Q: What does PBEsol ΔSCF on r2SCAN+rVV10 geometries give for a Si atom (in Br2Si; bonded to 2 Br, and to Co and Si of the surface) of reacted SiBr4 (split into Br2Si (on Co and Si) and 2 × Br (on Co and Si)) on bare CoSi2(111), ending in a Si-Co-Si trilayer (coverage 0.91 per nm²) (remark: its lab check passed, but had no case like this; other products may be lower)?
A: The Si 2p3/2 core-level binding energy relative to E_F (calibrated against one experimental peak) is 100.64 eV and the Si 2p3/2 binding energy shift relative to the substrate peak is 1.07 eV.

Q: What does HSE06 give for Si-site Ru (RuSi) in 3C-silicon carbide (F-43m) (net spin 1 μB at charge +1 and 0 μB at charge 0) (remark: such values missed their lab check)?
A: The reorganisation energy λ for q = +1, starting at the q = 0 equilibrium geometry is 0.23 eV, the mean number of phonons emitted (Huang–Rhys factor) on relaxing in charge state +1 from the charge 0 geometry is 2.7, the effective phonon energy ħΩ in charge state +1, along the +1/0 configuration coordinate is 73 meV, the reorganisation energy λ for q = 0, starting at the q = +1 equilibrium geometry is 0.23 eV, the mean number of phonons emitted (Huang–Rhys factor) on relaxing in charge state 0 from the charge +1 geometry is 2.7 and the effective phonon energy ħΩ in charge state 0, along the +1/0 configuration coordinate is 75 meV.

Task: estimate the r2SCAN result for an O atom (bonded to 3 In at 2.09 to 2.19 Å) in amorphous In-Ga-Zn oxide (In:Ga:Zn = 3:1:1) (defect-free, quenched sample 6) (remark: such values missed their lab check; a learned potential made the glass).
Answer: C_Q (e²qQ/h) of ¹⁷O 4.19 MHz and asymmetry parameter η of the electric field gradient tensor 0.51

Q: What does rev-vdW-DF2 give for the reaction Cu(hfac)(cod)* → Cu(cyclo[CH2CH2CHCHCH2CHCHCH])(hfac)* + H* on Al-terminated θ-CuAl2(001) precovered with 1.6 CH3CH(CH2)CH3 per nm² (1.83 nm² cell, cod: 1,5-cyclooctadiene, hfac: hexafluoroacetylacetonate) (remark: this method missed its lab check on clean surfaces' barriers; the surface itself rearranges; an adsorbed state may be short-lived; it may split as it lands; the layer has a lower arrangement that the search missed)?
A: The activation energy from the adsorbed reactant is 1.46 eV.